Calculated properties

Calculations on MgBeZn₂O₄ (space group I4̄2m, #121) with rMS-RPBEl yield a ΔE_f of -1.9 eV/atom.

With PBEsol+SOC, we obtain for UCoGa₅ (space group P4/mmm, #123) a magnetization M of 0.0 μB/atom.

Calculations on Ta₆Pd₇ (space group R3̄m, #166) with DFT-PBEsol (remark: without LO-TO splitting) yield a highest phonon wavenumber at q = 0 (without LO–TO splitting) of 338 cm⁻¹.

Calculations on VPd₄Au₃ (space group Fmmm, #69) (-3% isotropic strain within the (001) plane) with vdW-DF2 yield a magnetization M of 0.0 μB/atom.